Calculated properties

We ran r2SCAN-D4/SMD//B3LYP-D4 on the aqueous cleavage of the Si-C bond of Si(OH)3-CH3 (a cluster model of a low-k organosilicate) by water (4 further explicit waters, in pure water, direct path with no adduct) (remark: this method missed its lab check; the change with temperature is unreliable) and found that its log₁₀(k_TST/s⁻¹) per bond (pure H₂O, 80 °C) is -15.9 and its log₁₀(k_TST/s⁻¹) per bond (pure H₂O, 160 °C) is -12.5.
When the aqueous oxidation of the Ge-Si bond of Ge(SiH3)3-SiH3 (a cluster model of SiGe) by H2O2 with F⁻ (3 further explicit waters, etchant at 1 mol/L, its parts already together, multistep oxidation) is calculated with PBE0-D3(BJ)/SMD//B3LYP-D4 (remark: this method missed its lab check; the change with temperature is unreliable; ωB97M-V's barriers for Ge and SiGe are far above those from measured etch rates), the per-bond log10 TST rate (rate in s⁻¹) for 1 M preassociated etchant at T = 80 °C is -0.8.